Simulation summary

With CCSD(T)//ωB97X-D3(BJ), we obtain for the gas-phase dissociative ionization e⁻ + C2HF5 → CHF2CF2 + F⁺ + 2 e⁻ (parent molecule: pentafluoroethane) a minimum energy thermochemically required for the reaction at 0 K of 22.72 eV.
Calculations on an isolated pair of neutral O and Pb atoms (lowest electronic state found, spin-unrestricted) with scalar-relativistic r2SCAN yield a mean-square total spin ⟨S²⟩ at a distance of 1.8 Å of 0.00.
With r2SCAN, we obtain for Ti at the Ir(111)/α-quartz SiO2(0001) coincidence interface with O-terminated SiO2 (one solute per 0.83 nm² of interface, lattice-matched at 13:4 surface cells with a 13.9° twist, mismatch strain of -0.4% and -0.4% taken up by SiO2) (remark: this method missed its lab check; an idealized interface, with no sites tried inside the SiO2; the partner has distorted; the fracture surfaces are metastable; the bare oxygen-rich face may have a lower form) a Rice-Wang ΔW_sep per solute, solute retained on the cleaved Ir surface (< 0 embrittling) of 2.32 eV and a W_sep(segregated) − W_sep(clean), solute on the Ir free surface of 0.45 J/m².
Calculations on an O vacancy holding one H (charge 0; as H on metal; the missing O was bonded to 2 In and 1 Ga; nearest metals In at 2.0 Å, Zn at 2.2 Å, Zn at 2.6 Å, Zn at 2.7 Å and Ga at 2.9 Å) in InGaZnO4 (amorphous, quench rate = 270 K/ps) with HSE06 on r2SCAN geometries (remark: not checked against measurements; a learned potential made the glass; it may ionize in a larger cell) yield a standard deviation of the full EPR spectrum due to In, Ga and H hyperfine splittings of 649.8 mT, a root-mean-square width of the entire electron spin resonance spectrum arising from indium, gallium and hydrogen hyperfine interactions (neglecting the nucleus that broadens it most) of 12.4 mT and a PR_spin (fraction of cell, ≈170 atoms) of 0.025.